Computed values

formula; functional; remark; result
oxygen vacancy in amorphous Ga–Zn–O (Ga:Zn = 1:1); DD-PBE0 + transition-state theory with r2SCAN prefactors; "a learned potential made the glass; not checked against measurements"; standard deviation among samples of the activation energy of the defect diffusivity D, charge +2, 100 to 400 °C 0.25 eV
a-InGaZnO4 with interstitial H; DD-PBE0 + transition-state theory with r2SCAN prefactors; "a learned potential made the glass; the activation energy is too high, to judge by measurements"; standard deviation among samples of the activation energy of the defect diffusivity D, charge +1, 100 to 400 °C 0.17 eV
interstitial H in amorphous In-Ga-Zn oxide (In:Ga:Zn = 4:1:1); r2SCAN + transition-state theory; "a learned potential made the glass; the activation energy is too high, to judge by measurements"; standard deviation among samples of the activation energy of the defect diffusivity D, charge +1, 100 to 400 °C 0.18 eV
oxygen vacancy in amorphous In–Zn–O (In:Zn = 1:3); HISS + transition-state theory with r2SCAN prefactors; "a learned potential made the glass; not checked against measurements"; standard deviation among samples of the activation energy of the defect diffusivity D, charge +2, 100 to 400 °C 0.32 eV
H_i defect in amorphous In-Ga-Zn oxide, cation ratio In:Ga:Zn = 2:1:1; HSE06 (relaxed in HSE06) + transition-state theory with r2SCAN prefactors; "a learned potential made the glass; the activation energy is too high, to judge by measurements"; standard deviation among samples of the activation energy of the defect diffusivity D, charge +1, 100 to 400 °C 0.23 eV
O vacancy in amorphous In–Ga–Zn–O with a cation ratio In:Ga:Zn of 10:1:1; r2SCAN + transition-state theory; "a learned potential made the glass; not checked against measurements"; standard deviation among samples of the activation energy of the defect diffusivity D, charge +2, 100 to 400 °C 0.05 eV